Computed values

rev-vdW-DF2//r2SCAN+rVV10 gives initially bare Ni(111), after adsorbing 9.6 H per nm² (0.62 nm² cell) (remark: its electronic state is in doubt; r2SCAN+rVV10 missed its lab check on level shifts) a work function of 5.40 eV and a change in work function from the unmodified surface of 0.05 eV. r2SCAN on r2SCAN+rVV10 geometries gives an I atom (bonded to Si of the surface) of reacted HfI4 (split into ClHfI3 (with Cl from the slab, with no bond to the surface) and I (on Si)) on Si(100)-(2×1) with the dangling bond of every dimer atom saturated by one Cl (coverage 0.85 × 10¹⁴ cm⁻²) (remark: other products may be lower) a Bader charge of I (ground state) of -0.47 e, a Bader charge of I (with the core hole, counting its charge) of 0.10 e and an adsorbate's gain of Bader electrons with the core hole (which overstates the charge transfer) of 0.36. DD-RSH-CAM gives Ru on Al's site in InAl7N8 (Cm) (an ordered alloy, on the 4b site with 4 N neighbours at a mean 1.90 Å) (remark: less sure for a partly filled d or f shell) a transition level above valence band (0/-1) of 3.35 eV, a transition level below conduction band (0/-1) of 1.88 eV, a transition level above valence band (-1/-2) of 4.76 eV and a transition level below conduction band (-1/-2) of 0.46 eV. GGA-PBEsol predicts that a 4-atom Ag cluster on bare Ge(100), with buckled dimers (p(2×2)) (lowest form found, unreacted with the surface) (remark: the same calculation in r2SCAN+rVV10 missed its lab check) has an energy per atom relative to the bulk metal of 0.46 eV, a binding energy per atom against free atoms (positive if bound) of 2.63 eV and an energy to split into adsorbed clusters of 2 and 2 atoms of 0.61 eV. optB88-vdW//rev-vdW-DF2 gives the reaction SiCl2I* → SiCl2* + I* on Si-terminated TiSi(210) (axes b < c < a) (remark: not checked against measurements) a reaction energy (each species adsorbed separately) of -0.04 eV. r2SCAN with a full core hole predicts that an O atom (neighbours In at 2.08 Å (which has 5 O), In at 2.20 Å (5 O), In at 2.27 Å (6 O)) in non-crystalline In–Ga–Zn oxide with [In]:[Ga]:[Zn] = 10:1:1 (melt-quench model no. 1, without defects, 1 eV smearing, energy calibration from the experimental ZnO peak position) (remark: such values missed their lab check; a learned potential made the glass) has an onset of the O K-edge absorption (where the cross-section reaches 0.25 Mb) of 531.03 eV, a centroid of the O K-edge absorption (over 528 to 548 eV) of 538.04 eV, a peak energy of the O K-edge absorption (1st of 4 peaks) of 533.0 eV, a peak energy of the O K-edge absorption (2nd of 4 peaks) of 538.1 eV, a peak energy of the O K-edge absorption (3rd of 4 peaks) of 543.6 eV and a peak energy of the O K-edge absorption (4th of 4 peaks) of 546.5 eV. r2SCAN+rVV10 gives a 3-atom Pd cluster on clean beta-phase Mo₂N(001) (lowest-lying isomer found, unreacted with the support) (remark: this method missed its lab check; the slab's magnetism may be an artefact; this method wrongly makes the bulk metal magnetic) an energy per atom relative to the bulk metal of 0.22 eV. BEEF-vdW on rev-vdW-DF2 geometries predicts that an ordered monolayer of the phosphonic acid C4H11O3P (R-PO(OH)2 → RPO3* + H2, R = butyl) on pristine TiN(100) (coverage 4.48 molecules nm⁻², 2 per surface cell) (remark: not checked against measurements) has a reaction energy per molecule (from the uncoated surface and the gas, negative if favourable) of -2.42 eV and a work function of the uncoated surface of 3.14 eV. LAK on r2SCAN geometries gives a Ga atom (bonded to 4 O at 1.83 to 1.95 Å) in amorphous In-Ga oxide (In:Ga = 1:5) (defect-free, quenched sample 2) (remark: such values missed their lab check; a learned potential made the glass) a quadrupole coupling C_Q of ⁷¹Ga of 22.0 MHz. PBE0-D3(BJ) predicts that the gas-phase reaction InCl(NMe2)2 → In(NMe2)2 + Cl (remark: not checked against measurements; a structure keeps a stray imaginary mode) has a bond dissociation enthalpy at 298 K of 380.8 kJ/mol and a reaction entropy at 298 K and 1 bar of 128 J/(mol K). scalar-relativistic CCSD(T) predicts that a free pair of neutral iron and lead atoms (lowest state found, classical two-body scattering using the repulsive portion of V(R), COM collision energy) (remark: not checked against measurements; less sure, as one determinant describes the pair poorly) has a momentum-transfer cross section (at 100 eV) of 4.84 Å² and a momentum-transfer cross section (at 300 eV) of 3.03 Å². r2SCAN+rVV10 gives the reaction O-H* + Zr(NEtMe)4 → O-Zr(NEtMe)3* + HNEtMe (first ligand exchange) on hydroxylated monoclinic ZrO2(001), with 7.5 bridging OH per nm² (1.07 nm² cell) (remark: this method missed its lab check on barriers; crowded by its periodic images) an activation barrier (from the adsorbed state) of 0.04 eV, a transition-state energy (relative to the separated reactants) of -2.30 eV and a reverse barrier (from the adsorbed products) of 0.28 eV.